Relaxed structures from a DFT study of vanadium (V, which isn't a vacancy) on Al's site in ScAl7N8 (Cm)

They can include metastable forms and reference structures, such as a clean host or a free molecule. Learned potentials proposed many of the starting structures, and made any amorphous part.

A periodic cell (Al27N32Sc4V, charge +1, atomic moments summing to 0.9 μB), relaxed in r2SCAN:
64
Lattice="-5.0116 6.3218 5.4805 5.0116 6.3218 -5.4805 -5.0257 6.3218 -5.484" pbc="T T T"
Al 0.014 11.055 -8.21
N -0.633 9.489 -7.412
Al -2.519 9.481 -7.323
Al -2.443 12.644 -7.303
N -0.532 12.645 -7.301
V -0.028 6.323 -5.474
N 1.947 6.323 -5.471
Al -4.996 9.478 -5.458
N -3.036 9.481 -5.466
Sc -0.018 9.492 -5.478
N 2.049 9.483 -5.482
N -2.963 12.645 -5.484
Al -4.997 15.812 -5.458
N -3.036 15.808 -5.465
N -0.602 7.79 -4.46
Al -2.509 7.898 -4.529
Al 2.545 7.932 -4.531
N -5.61 7.984 -4.499
N -5.614 10.961 -4.498
Al -2.472 11.082 -4.543
N -0.588 11.157 -4.493
Al -2.472 14.207 -4.542
N -5.614 14.328 -4.499
N -5.61 17.306 -4.498
Al -4.976 11.011 -2.758
Al -4.977 14.279 -2.758
N -3.086 4.73 -2.725
Al 0.046 4.759 -2.687
N 1.941 4.755 -2.722
Al -4.997 7.913 -2.73
N -3.086 7.915 -2.724
Al 0.045 7.886 -2.688
N 1.941 7.891 -2.72
N -3.079 11.047 -2.73
Al 0.024 11.083 -2.733
N -3.08 14.243 -2.73
N -0.629 6.323 -1.93
N -5.645 9.479 -1.932
N -5.535 12.645 -1.864
Al -2.514 12.645 -1.866
N -0.634 12.644 -1.928
Al -2.444 3.164 -1.825
N -0.526 3.159 -1.822
Al -2.517 6.323 -1.837
Al -7.53 9.487 -1.842
Al -2.444 9.482 -1.826
N -0.526 9.487 -1.822
Al -7.479 12.644 -1.848
Al -4.982 6.323 0.025
N -3.031 6.323 0.017
Sc -0.011 6.322 0.012
Sc -5.03 9.475 0.002
N -2.963 9.484 -0.002
Sc -10.011 12.645 -0.008
N -7.925 12.645 -0.009
Al -2.471 4.73 0.941
Al -2.471 7.916 0.941
Al -2.465 11.035 0.948
N -5.6 7.81 0.987
Al -7.52 11.07 0.951
N -5.613 11.177 1.021
Al -4.988 7.884 2.748
N -3.074 4.756 2.757
N -3.075 7.889 2.758

A periodic cell (Al27N32Sc4V, charge +2), relaxed in r2SCAN with forces of up to 0.20 eV/Å left:
64
Lattice="-5.0116 6.3218 5.4805 5.0116 6.3218 -5.4805 -5.0257 6.3218 -5.484" pbc="T T T"
Al 0.035 11.005 -8.246
N -0.636 9.49 -7.413
Al -2.519 9.481 -7.331
Al -2.497 12.641 -7.31
N -0.523 12.684 -7.334
Al -2.584 15.801 -7.328
N 2.001 6.329 -5.459
Al -4.968 9.534 -5.481
N -3.04 9.485 -5.466
Sc 0 9.485 -5.484
N 2.082 9.474 -5.475
N -2.944 12.647 -5.49
Al -4.985 15.797 -5.459
N -3.018 15.807 -5.476
Al 0.033 6.32 -5.449
Al -2.464 7.887 -4.594
N -0.6 7.81 -4.493
Al 2.491 7.915 -4.529
N -5.607 10.972 -4.491
Al -2.46 11.082 -4.542
N -0.581 11.16 -4.502
Al -2.469 14.211 -4.531
N -5.602 14.318 -4.494
N -5.604 17.294 -4.511
N -5.588 8.025 -4.419
Al -4.966 11.094 -2.761
N -3.085 4.722 -2.726
Al 0.024 4.76 -2.733
N 1.94 4.759 -2.722
V -4.997 7.911 -2.732
N -3.158 7.925 -2.73
Al 0.012 7.882 -2.735
N 1.927 7.886 -2.722
N -3.077 11.054 -2.726
Al 0.028 11.085 -2.738
Al -4.99 14.243 -2.731
N -3.083 14.238 -2.727
N -5.627 9.43 -2.008
N -0.647 6.326 -1.938
N -0.622 12.644 -1.934
Al -2.436 3.149 -1.827
N -0.519 3.158 -1.815
Al -2.512 6.276 -1.816
Al -2.428 9.532 -1.798
N -0.529 9.481 -1.828
Al -7.462 12.644 -1.829
N -5.542 12.634 -1.813
Al -2.507 12.656 -1.845
N -3.034 6.321 0.018
Sc -0.002 6.332 -0.001
Sc -5.031 9.485 0.003
N -2.966 9.483 0
N -7.988 12.64 -0.002
Sc -0.014 12.637 -0.008
Al -4.966 6.335 0.073
Al -2.463 4.724 0.949
Al -2.467 11.047 0.947
Al -7.479 11.081 0.942
N -5.593 7.828 0.992
Al -2.459 7.92 0.951
N -5.594 11.151 0.986
N -3.067 4.749 2.759
Al -4.972 7.886 2.754
N -3.068 7.887 2.757

A periodic cell (Al27N32Sc4V, atomic moments summing to 1.8 μB), relaxed in r2SCAN with forces of up to 0.14 eV/Å left:
64
Lattice="-5.0116 6.3218 5.4805 5.0116 6.3218 -5.4805 -5.0257 6.3218 -5.484" pbc="T T T"
Al 0.027 11.015 -8.215
N -0.641 9.465 -7.425
Al -2.52 9.479 -7.331
Al -2.458 12.62 -7.294
Al -2.545 15.823 -7.314
N -0.551 12.545 -7.249
N -2.95 6.326 -5.486
Al 0.025 6.324 -5.461
N 1.975 6.32 -5.469
Al -4.982 9.505 -5.483
N -3.033 9.487 -5.471
Sc -0.022 9.491 -5.489
N 2.049 9.494 -5.487
N -2.968 12.644 -5.474
N -3.045 15.807 -5.459
Al -4.994 15.807 -5.45
Al 2.524 7.922 -4.556
N -5.635 8.013 -4.579
N -0.571 7.812 -4.496
Al -2.458 7.891 -4.544
N -5.605 10.977 -4.5
Al -2.473 11.08 -4.534
N -0.596 11.149 -4.474
Al -2.472 14.21 -4.539
N -5.61 14.321 -4.494
N -5.608 17.295 -4.493
N -3.078 4.725 -2.728
N 1.931 4.749 -2.728
Al 0.027 4.762 -2.74
V -5.041 7.912 -2.726
N -3.012 7.917 -2.725
Al 0.037 7.883 -2.733
N 1.966 7.886 -2.721
Al -4.983 11.076 -2.743
N -3.079 11.053 -2.722
Al 0.027 11.083 -2.728
Al -4.986 14.241 -2.739
N -3.079 14.24 -2.726
N -0.619 6.32 -1.94
N -5.681 9.566 -1.911
N -0.63 12.646 -1.94
Al -2.44 3.163 -1.828
N -0.525 3.168 -1.838
Al -2.506 6.316 -1.84
Al -2.426 9.489 -1.823
N -0.506 9.484 -1.817
Al -7.458 12.649 -1.831
Al -2.511 12.647 -1.842
N -5.543 12.658 -1.828
N -3.029 6.322 0.019
Sc -0.011 6.33 -0.002
Sc -5.02 9.492 0.006
N -2.946 9.486 -0.001
Al -4.98 6.305 0.052
Al -2.463 4.728 0.945
Al -2.465 7.918 0.944
Al -7.481 11.081 0.942
Al -2.464 11.052 0.944
N -5.601 7.809 0.985
N -5.601 11.163 0.985
Al -4.986 7.886 2.745
N -3.082 4.765 2.754
N -3.079 7.889 2.754
Sc -5.01 6.319 5.469

A periodic cell (Al27N32Sc4V, charge -2, atomic moments summing to 3 μB), relaxed in r2SCAN with forces of up to 0.15 eV/Å left:
64
Lattice="-5.0116 6.3218 5.4805 5.0116 6.3218 -5.4805 -5.0257 6.3218 -5.484" pbc="T T T"
Al 0.028 11.044 -8.237
N -0.637 9.451 -7.451
Al -2.511 9.482 -7.343
Al -2.475 12.597 -7.283
Al -2.544 15.83 -7.329
N -0.635 12.374 -7.154
N 1.965 6.322 -5.46
Al -4.986 9.514 -5.474
N -3.019 9.5 -5.478
Sc -0.047 9.54 -5.507
N 2.016 9.518 -5.493
N -3.004 12.649 -5.455
Al -4.999 15.809 -5.456
N -3.056 15.799 -5.459
Sc -4.997 6.366 -5.348
Al 2.523 7.942 -4.552
N -5.685 8.085 -4.608
N -0.536 7.825 -4.536
Al -2.432 7.891 -4.545
N -5.606 11.003 -4.515
Al -2.47 11.096 -4.52
Al -2.483 14.208 -4.525
N -5.61 14.318 -4.499
N -5.634 17.262 -4.499
N -0.6 11.177 -4.437
Al 0.018 4.744 -2.778
Al 0.016 7.885 -2.752
Al -4.991 11.075 -2.75
N -3.059 4.714 -2.74
N 1.911 4.734 -2.739
N -2.866 7.936 -2.746
N 1.945 7.876 -2.713
N -3.075 11.064 -2.71
Al 0.022 11.111 -2.698
Al -4.984 14.239 -2.745
N -3.079 14.238 -2.707
V -4.988 7.796 -2.638
N -0.609 6.302 -1.97
Al -2.514 6.336 -1.867
N -5.737 9.639 -1.948
N -0.611 12.654 -1.867
Al -2.439 3.169 -1.821
N -0.527 3.18 -1.837
Al -2.416 9.48 -1.826
N -0.488 9.494 -1.817
Al -7.453 12.649 -1.837
Al -2.487 12.65 -1.815
N -5.54 12.671 -1.849
Sc -5.013 9.386 -0.097
Al -4.984 6.35 0.031
N -3.008 6.32 0.016
Sc -0.034 6.336 -0.028
N -2.924 9.488 -0.006
N -7.915 12.648 -0.017
Al -4.989 12.63 0.002
Al -2.466 4.734 0.944
Al -2.467 7.923 0.932
Al -2.475 11.047 0.938
Al -7.454 11.072 0.926
N -5.581 11.127 0.945
N -5.635 7.793 1.046
N -3.097 4.783 2.744
N -3.082 7.891 2.748
Al -4.996 7.881 2.779

A periodic cell (Al27N32Sc4V, charge -4, atomic moments summing to 3 μB), relaxed in r2SCAN with forces of up to 0.22 eV/Å left:
64
Lattice="-5.0116 6.3218 5.4805 5.0116 6.3218 -5.4805 -5.0257 6.3218 -5.484" pbc="T T T"
Al 0.053 11.106 -8.241
N -0.592 9.473 -7.535
Al -2.46 9.524 -7.394
Al -2.45 12.67 -7.316
Al -2.602 15.801 -7.339
N -0.6 12.49 -7.197
N -2.781 9.623 -5.552
Sc -0.221 9.549 -5.521
N 1.872 9.539 -5.52
N -2.966 12.687 -5.461
N -3.071 15.797 -5.444
Al -4.999 15.855 -5.445
Sc -4.937 6.514 -5.321
Al -4.914 9.33 -5.269
N -0.563 7.806 -4.561
Al -2.585 7.902 -4.57
Al 2.245 7.918 -4.541
N -5.621 10.951 -4.534
Al -2.419 11.153 -4.526
Al -2.456 14.234 -4.533
N -5.585 14.319 -4.531
N -5.599 17.347 -4.513
N -0.561 11.241 -4.415
V -4.719 8.017 -2.9
N 1.945 4.771 -2.764
Al -4.978 10.986 -2.783
Al -4.953 14.237 -2.773
N -3.035 4.712 -2.738
Al 0.054 4.705 -2.744
N -2.589 7.919 -2.672
Al -0.166 7.882 -2.732
N 1.774 7.884 -2.677
N -3.049 11.091 -2.719
Al 0.036 11.146 -2.68
N -3.05 14.245 -2.72
N -0.581 6.232 -1.924
N -5.803 9.612 -1.911
Al -7.425 12.624 -1.88
N -5.524 12.646 -1.918
N -0.604 12.686 -1.854
N -0.502 3.149 -1.776
Al -2.433 3.162 -1.779
Al -2.466 6.3 -1.842
Al -2.401 9.514 -1.811
N -0.484 9.56 -1.791
Al -2.486 12.668 -1.797
Sc -4.974 9.409 -0.12
N -7.794 12.566 -0.08
N -3 6.325 0.019
Sc 0.004 6.29 -0.007
Al -4.964 6.356 0.012
N -2.88 9.512 0.017
Al -5.092 12.602 -0.023
N -3.164 12.604 -0.022
N -1.005 1.687 0.929
Al -2.488 4.691 0.922
Al -2.436 7.928 0.92
Al -7.437 11.048 0.92
Al -2.453 11.102 0.92
N -5.596 7.825 1.023
N -5.568 11.08 0.978
N -3.097 4.776 2.72
N -3.056 7.902 2.732
Al -4.976 7.898 2.788

A periodic cell (Al27N32Sc4V, charge -3, atomic moments summing to 3.5 μB), relaxed in r2SCAN with forces of up to 0.18 eV/Å left:
64
Lattice="-5.0116 6.3218 5.4805 5.0116 6.3218 -5.4805 -5.0257 6.3218 -5.484" pbc="T T T"
Al 0.046 11.002 -8.24
N -0.632 9.408 -7.465
Al -2.499 9.507 -7.355
Al -2.398 12.675 -7.327
Al -2.518 15.795 -7.344
N -0.61 12.195 -7.042
N 1.974 6.328 -5.46
Al -4.968 9.529 -5.478
N -3.008 9.527 -5.495
N 2.028 9.521 -5.493
Sc -0.041 9.569 -5.522
N -2.993 12.665 -5.478
Al -4.988 15.797 -5.463
N -3.042 15.799 -5.463
Sc -5.014 6.364 -5.302
N -0.563 7.84 -4.577
Al -2.453 7.914 -4.557
N -5.662 8.11 -4.618
Al 2.546 7.942 -4.514
N -5.591 11.02 -4.527
Al -2.457 11.118 -4.531
Al -2.47 14.204 -4.535
N -5.603 14.305 -4.511
N -5.634 17.224 -4.496
N -0.594 11.168 -4.387
N -3.044 4.697 -2.754
Al 0.021 4.764 -2.787
Al -0.067 7.91 -2.774
N -2.876 7.975 -2.766
Al -4.98 11.076 -2.761
Al -4.976 14.214 -2.757
N 1.914 4.764 -2.741
N 1.822 7.928 -2.742
N -3.071 11.089 -2.719
Al 0.032 11.107 -2.663
N -3.07 14.236 -2.71
V -5.115 7.65 -2.573
N -0.656 6.308 -1.992
N -5.713 9.645 -1.963
Al -2.57 6.357 -1.885
N -5.54 12.661 -1.852
Al -2.426 3.168 -1.818
N -0.515 3.194 -1.841
Al -2.442 9.497 -1.831
N -0.52 9.509 -1.797
Al -7.452 12.648 -1.833
Al -2.474 12.658 -1.81
N -0.598 12.66 -1.838
Sc -0.023 6.339 -0.069
Sc -5.034 9.362 -0.11
N -2.991 6.323 0.031
N -2.944 9.49 -0.004
Al -4.982 12.639 -0.004
N -7.93 12.653 -0.016
Al -4.962 6.331 0.076
Al -2.451 4.734 0.948
Al -2.462 7.928 0.932
Al -7.447 11.077 0.918
N -5.575 11.13 0.93
Al -2.474 11.051 0.943
N -5.626 7.78 1.079
N -3.087 4.781 2.752
Al -4.983 7.885 2.801
N -3.074 7.898 2.754

A periodic cell (Al27N32Sc4V, charge -1, atomic moments summing to 2.4 μB), relaxed in r2SCAN with forces of up to 0.13 eV/Å left:
64
Lattice="-5.0116 6.3218 5.4805 5.0116 6.3218 -5.4805 -5.0257 6.3218 -5.484" pbc="T T T"
Al 0.025 11.006 -8.216
N -0.642 9.452 -7.429
Al -2.519 9.479 -7.333
Al -2.458 12.605 -7.292
Al -2.567 15.842 -7.315
N -0.583 12.459 -7.228
Sc -5.015 6.332 -5.471
Al 0.027 6.312 -5.466
N 1.979 6.321 -5.464
Al -4.984 9.494 -5.469
N -3.028 9.489 -5.475
Sc -0.023 9.507 -5.492
N 2.05 9.497 -5.485
N -2.984 12.646 -5.47
Al -5.006 15.811 -5.452
N -3.066 15.802 -5.456
N -5.624 8.012 -4.573
N -0.558 7.814 -4.513
Al -2.449 7.89 -4.543
Al 2.548 7.926 -4.546
N -5.605 10.984 -4.509
Al -2.471 11.085 -4.535
N -0.598 11.162 -4.472
Al -2.479 14.21 -4.535
N -5.606 14.318 -4.495
N -5.608 17.295 -4.49
Al 0.024 4.749 -2.761
N -3.073 4.722 -2.733
N 1.924 4.738 -2.736
N -2.954 7.914 -2.739
Al 0.034 7.881 -2.744
N 1.964 7.883 -2.713
Al -4.989 11.096 -2.748
N -3.08 11.055 -2.721
Al 0.015 11.096 -2.729
Al -4.984 14.242 -2.741
N -3.081 14.239 -2.717
V -5.042 7.938 -2.596
N -0.611 6.31 -1.957
N -5.744 9.665 -1.911
N -0.631 12.648 -1.921
Al -2.435 3.164 -1.825
N -0.524 3.17 -1.833
Al -2.505 6.326 -1.85
Al -2.426 9.473 -1.828
N -0.497 9.488 -1.823
Al -2.507 12.646 -1.833
Al -7.457 12.652 -1.834
N -5.544 12.676 -1.835
Sc -5.003 9.427 -0.054
Al -4.98 6.336 0.018
N -3.012 6.32 0.018
Sc -0.021 6.328 -0.017
N -2.915 9.488 -0.001
N -7.946 12.644 -0.009
Al -2.465 4.73 0.946
Al -2.461 7.919 0.939
Al -2.464 11.049 0.942
Al -7.465 11.069 0.932
N -5.625 7.793 1.014
N -5.59 11.141 0.965
N -3.102 4.784 2.747
Al -4.995 7.885 2.752
N -3.084 7.891 2.75

A periodic cell (Al27N32Sc4V, charge +1, atomic moments summing to 0.9 μB), relaxed in r2SCAN with forces of up to 0.12 eV/Å left:
64
Lattice="-5.0116 6.3218 5.4805 5.0116 6.3218 -5.4805 -5.0257 6.3218 -5.484" pbc="T T T"
Al 0.034 11.015 -8.231
N -0.636 9.485 -7.418
Al -2.517 9.485 -7.327
Al -2.474 12.639 -7.301
N -0.522 12.625 -7.29
Al -2.567 15.816 -7.322
N -2.969 6.327 -5.483
Al 0.029 6.329 -5.454
N 1.987 6.332 -5.463
Al -4.971 9.529 -5.478
N -3.033 9.491 -5.465
Sc -0.015 9.492 -5.483
N 2.063 9.49 -5.48
N -2.951 12.652 -5.482
Al -4.991 15.81 -5.454
N -3.034 15.812 -5.467
Al -2.465 7.89 -4.561
N -0.589 7.814 -4.491
Al 2.504 7.926 -4.54
N -5.621 8.039 -4.493
N -5.605 10.985 -4.497
Al -2.466 11.087 -4.536
N -0.588 11.163 -4.486
Al -2.47 14.218 -4.534
N -5.607 14.328 -4.491
N -5.607 17.303 -4.501
Al -4.972 11.091 -2.754
N -3.079 4.729 -2.727
Al 0.028 4.764 -2.735
N 1.94 4.761 -2.721
V -5.027 7.918 -2.726
N -3.088 7.92 -2.722
Al 0.023 7.887 -2.732
N 1.943 7.889 -2.72
N -3.076 11.057 -2.722
Al 0.026 11.089 -2.73
Al -4.987 14.248 -2.733
N -3.079 14.243 -2.726
N -5.666 9.506 -1.972
N -0.634 6.327 -1.94
N -0.625 12.654 -1.935
Al -2.438 3.162 -1.825
N -0.521 3.168 -1.822
Al -2.507 6.301 -1.827
Al -2.433 9.51 -1.806
N -0.521 9.486 -1.821
Al -7.462 12.65 -1.828
N -5.542 12.651 -1.819
Al -2.509 12.655 -1.842
N -3.03 6.328 0.02
Sc -0.005 6.34 -0.002
Sc -5.03 9.497 0.002
N -2.961 9.49 0.005
Sc -0.011 12.65 -0.007
Al -4.971 6.327 0.067
Al -2.463 4.733 0.947
Al -7.483 11.085 0.941
Al -2.468 11.056 0.946
N -5.595 7.827 0.989
Al -2.463 7.925 0.951
N -5.598 11.163 0.986
N -3.076 4.761 2.757
Al -4.976 7.895 2.75
N -3.072 7.893 2.76

A periodic cell (Al27N32Sc4V, charge -1, atomic moments summing to 2.5 μB), relaxed in r2SCAN with forces of up to 0.18 eV/Å left:
64
Lattice="-5.0116 6.3218 5.4805 5.0116 6.3218 -5.4805 -5.0257 6.3218 -5.484" pbc="T T T"
Al 0.025 11.034 -8.19
N -0.656 9.48 -7.43
Al -2.524 9.468 -7.318
Al -2.447 12.629 -7.296
N -0.536 12.629 -7.291
Al -2.518 15.794 -7.314
N 2.15 6.3 -5.463
V -0.007 6.425 -5.509
Sc 0.008 9.388 -5.494
Al -4.996 9.459 -5.457
N -3.057 9.472 -5.465
N 2.092 9.464 -5.47
N -2.948 12.626 -5.472
N -3.033 15.792 -5.458
Sc -5.022 12.63 -5.436
Al -4.981 15.805 -5.432
Al -2.516 7.892 -4.499
Al 2.568 7.893 -4.534
N -5.577 7.982 -4.469
N -5.614 10.932 -4.51
Al -2.451 11.05 -4.537
N -0.576 11.118 -4.509
Al -2.462 14.196 -4.534
N -5.603 14.328 -4.494
N -5.579 17.284 -4.468
N -0.684 7.903 -4.336
Al -4.988 11.011 -2.763
N -3.08 4.719 -2.696
Al 0.033 4.743 -2.702
N 1.941 4.746 -2.71
Al -4.998 7.905 -2.705
N -3.103 7.905 -2.677
Al 0.027 7.886 -2.667
N 1.94 7.876 -2.71
N -3.074 11.026 -2.725
Al 0.022 11.05 -2.748
Al -4.984 14.231 -2.716
N -3.064 14.226 -2.73
N -5.598 12.607 -2.015
N -0.607 12.624 -1.965
N -0.618 6.304 -1.885
N -5.651 9.473 -1.929
Al -7.474 12.624 -1.854
Al -2.433 3.139 -1.813
N -0.521 3.129 -1.81
Al -2.503 6.312 -1.816
Al -2.437 9.474 -1.799
N -0.523 9.49 -1.776
Al -2.496 12.63 -1.838
Al -4.982 6.292 0.035
N -3.028 6.309 0.035
Sc -5.024 9.484 0.021
N -2.947 9.478 0.022
N -7.953 12.638 -0.005
Sc -0.025 12.628 -0.008
Al -2.467 4.705 0.949
N -5.596 7.786 0.982
Al -2.456 7.911 0.954
Al -2.442 11.041 0.958
Al -7.484 11.068 0.964
N -5.628 11.085 1.062
Al -4.983 7.871 2.739
N -3.089 4.723 2.754
N -3.085 7.883 2.755

A periodic cell (Al55N64Sc8V, charge +2), relaxed in r2SCAN with forces of up to 0.12 eV/Å left:
128
Lattice="-10.0372 -6.3218 -0.0035 10.0372 -6.3218 0.0035 0.0141 -6.3218 10.9645" pbc="T T T"
N -2.968 -9.484 -0.002
Al 0.03 -9.475 0.028
N 2 -9.482 0.023
V -5.016 -6.322 0.02
N -3.15 -6.321 0.023
Sc 0.031 -6.322 -0.001
Al 5.063 -6.322 0.029
N 7.018 -6.321 0.016
Sc 9.997 -6.322 0.002
N -2.968 -3.16 -0.002
Al 0.03 -3.169 0.027
N 2 -3.162 0.023
Al -7.565 -7.889 0.948
Al -2.466 -11.053 0.951
Al 2.473 -11.076 0.951
N -0.578 -10.958 0.991
Al -2.464 -7.962 0.973
N -0.599 -7.981 0.983
Al 2.564 -7.879 0.954
Al 7.571 -7.912 0.954
N 4.45 -7.815 0.991
N -5.6 -7.733 0.978
N -5.6 -4.91 0.978
Al 2.564 -4.764 0.954
N 4.449 -4.829 0.99
Al -2.464 -4.681 0.973
N -0.599 -4.662 0.983
N -0.578 -1.685 0.991
Al -4.975 -11.089 2.751
N -3.071 -11.077 2.757
Al 0.023 -11.042 2.757
N 1.943 -11.049 2.758
N -8.095 -7.916 2.755
Al -4.97 -7.883 2.805
N -3.083 -7.889 2.758
Al 0.035 -7.917 2.752
N 1.942 -7.916 2.754
Al 5.063 -7.877 2.755
N 6.967 -7.889 2.761
Al -4.97 -4.761 2.805
N -3.083 -4.755 2.758
Al 0.035 -4.726 2.752
N 1.942 -4.727 2.754
Al 0.024 -1.601 2.757
N -0.626 -9.477 3.545
N -5.651 -6.322 3.537
N 4.393 -6.322 3.544
N -0.626 -3.167 3.544
N -5.54 -9.482 3.649
Al 2.508 -6.322 3.643
Al -2.434 -12.644 3.661
N -0.515 -12.644 3.664
Al 2.497 -12.644 3.651
Al -7.461 -9.488 3.66
Al -2.505 -9.492 3.652
Al 2.576 -9.477 3.663
N 4.497 -9.484 3.652
Al 7.533 -9.474 3.655
Al -2.428 -6.322 3.669
N -0.52 -6.322 3.66
N -2.948 -12.644 5.482
Al 0.038 -12.644 5.516
N 1.993 -12.644 5.501
Sc 5.008 -12.644 5.493
N -7.964 -9.481 5.481
Al -4.98 -9.484 5.51
N -3.03 -9.482 5.5
Sc 0 -9.484 5.482
N 2.073 -9.484 5.484
Al 5.057 -9.481 5.513
N 7.007 -9.483 5.503
Sc 10.037 -9.481 5.485
N -2.957 -6.322 5.481
Al 0.042 -6.322 5.51
N 1.996 -6.322 5.5
Sc 5.02 -6.322 5.478
Al -2.458 -14.21 6.418
Al 2.559 -14.237 6.431
Al -2.458 -11.077 6.418
Al 7.581 -11.078 6.429
Al -7.485 -11.048 6.421
Al 2.559 -11.05 6.431
Al -2.456 -7.887 6.426
Al 2.553 -7.917 6.425
N -0.578 -14.129 6.479
N -0.578 -11.158 6.479
N -5.599 -10.974 6.475
N 4.444 -10.965 6.476
N -5.593 -8 6.472
N 4.439 -7.992 6.478
N -0.573 -7.81 6.469
N -0.573 -4.833 6.468
N -3.079 -14.242 8.239
Al 0.035 -14.204 8.235
N 1.944 -14.206 8.245
Al -10.005 -11.077 8.223
N -8.087 -11.073 8.24
Al 0.036 -11.083 8.235
N 1.943 -11.082 8.244
Al 5.064 -11.055 8.23
Al -4.969 -10.997 8.21
N -3.079 -11.046 8.24
N 6.969 -11.048 8.242
Al 5.068 -7.968 8.213
Al -4.973 -7.91 8.227
N -3.068 -7.917 8.238
Al 0.032 -7.888 8.226
N 1.95 -7.893 8.243
N -0.642 -12.644 9.048
N -5.634 -9.472 9.04
N 4.403 -9.493 9.043
N -0.609 -6.322 9.024
Al -2.424 -15.812 9.137
Al 2.513 -15.795 9.122
Al -7.512 -12.644 9.128
Al -2.507 -12.644 9.069
Al 2.604 -12.644 9.137
N 4.519 -12.643 9.15
Al 7.542 -12.644 9.12
Al -2.424 -9.474 9.137
Al 2.513 -9.493 9.122
N -0.51 -15.802 9.152
N -5.538 -12.643 9.186
N -0.51 -9.485 9.151
Sc 5.021 -15.796 10.964
N -7.962 -12.644 10.961
N 2.102 -12.643 10.964
Sc 5.021 -9.492 10.963

A periodic cell (Al55N64Sc8V, atomic moments summing to 1.8 μB), relaxed in r2SCAN:
128
Lattice="-10.0372 -6.3218 -0.0035 10.0372 -6.3218 0.0035 0.0141 -6.3218 10.9645" pbc="T T T"
N -2.941 -9.487 0.001
Al 0.032 -9.483 0.027
N 1.981 -9.48 0.014
V -5.079 -6.322 0.009
N -2.973 -6.322 0.013
Sc -0.03 -6.322 -0.001
N 2.053 -6.322 0
Al 5.054 -6.322 0.034
N 7.006 -6.322 0.021
N -2.941 -3.157 0.001
Al 0.032 -3.16 0.027
N 1.981 -3.164 0.015
Al -2.454 -11.054 0.944
Al -2.459 -7.916 0.948
Al 2.548 -7.884 0.945
Al 7.583 -7.912 0.947
Al 2.548 -4.76 0.946
Al -2.459 -4.728 0.947
Al 2.543 -11.054 0.962
N -0.566 -10.984 0.984
N -0.575 -8.005 0.995
Al -7.495 -7.912 0.959
N -5.624 -7.878 1.045
N 4.434 -7.805 0.992
N -5.623 -4.765 1.045
N 4.434 -4.839 0.992
N -0.575 -4.638 0.995
N -0.566 -1.659 0.983
Al -4.982 -11.081 2.747
Al -10.005 -7.917 2.749
N -3.071 -11.078 2.754
Al 0.032 -11.048 2.753
N 1.936 -11.05 2.767
N -8.101 -7.916 2.764
Al -4.97 -7.894 2.778
N -3.069 -7.889 2.763
Al 0.038 -7.923 2.751
N 1.947 -7.918 2.76
Al 5.055 -7.885 2.751
N 6.966 -7.888 2.758
N -3.069 -4.755 2.763
Al -4.97 -4.749 2.778
Al 0.039 -4.721 2.751
N 1.947 -4.726 2.761
N -0.62 -9.486 3.545
N 4.401 -6.322 3.548
N -0.62 -3.158 3.545
Al 2.515 -12.644 3.646
Al -2.501 -9.485 3.642
Al 7.536 -9.482 3.645
N -5.636 -6.322 3.551
Al 2.517 -6.322 3.643
Al -2.435 -12.644 3.661
N -0.52 -12.643 3.666
Al -7.449 -9.483 3.66
N -5.531 -9.488 3.674
Al 2.588 -9.483 3.664
N 4.506 -9.478 3.677
Al -2.427 -6.322 3.659
N -0.51 -6.322 3.665
N -2.945 -12.644 5.483
Al 0.045 -12.644 5.512
N 1.998 -12.644 5.5
Sc 5.023 -12.644 5.49
N -7.966 -9.478 5.48
Al -4.97 -9.478 5.509
N -3.018 -9.481 5.499
Sc 0.001 -9.481 5.481
N 2.071 -9.487 5.483
Al 5.066 -9.487 5.512
N 7.019 -9.485 5.502
N -2.943 -6.322 5.482
Al 0.045 -6.322 5.513
N 1.998 -6.322 5.501
Sc 5.019 -6.322 5.485
Sc 0.001 -3.163 5.48
Al -2.452 -14.209 6.425
Al 2.564 -14.238 6.43
Al -2.451 -11.078 6.426
Al 7.582 -11.08 6.432
Al -7.475 -11.043 6.42
Al 2.563 -11.049 6.43
Al -2.456 -7.886 6.428
Al 2.562 -7.922 6.424
N -0.569 -14.131 6.469
N -0.569 -11.156 6.469
N -5.594 -10.957 6.451
N 4.448 -10.97 6.477
N -5.589 -7.995 6.473
N 4.443 -8.008 6.454
N -0.574 -7.806 6.473
N -0.574 -4.837 6.473
N -3.064 -14.243 8.233
Al 0.045 -14.206 8.229
N 1.953 -14.211 8.24
Al -9.999 -11.079 8.227
N -8.094 -11.072 8.23
Al 0.045 -11.082 8.229
N 1.953 -11.077 8.24
N 6.971 -11.051 8.244
Al -4.97 -11.032 8.199
N -3.064 -11.045 8.233
Al 5.06 -11.046 8.236
Al -4.976 -7.919 8.233
N -3.066 -7.915 8.241
Al 0.038 -7.887 8.23
N 1.943 -7.894 8.234
Al 5.067 -7.934 8.202
N -5.549 -12.644 9.021
N -0.61 -12.644 9.017
N -5.633 -9.486 9.025
N 4.404 -9.479 9.029
N -0.608 -6.322 9.038
Al -2.425 -15.804 9.14
N -0.51 -15.804 9.144
Al 2.52 -15.805 9.124
Al -7.445 -12.644 9.099
Al -2.496 -12.644 9.119
Al 2.588 -12.644 9.144
Al 7.543 -12.644 9.133
Al -2.425 -9.483 9.139
N -0.51 -9.484 9.144
Al 2.519 -9.483 9.124
N 4.508 -12.644 9.151
Sc 5.039 -15.788 10.965
Sc -9.979 -12.643 10.953
N -7.878 -12.644 10.956
Sc 5.039 -9.499 10.965
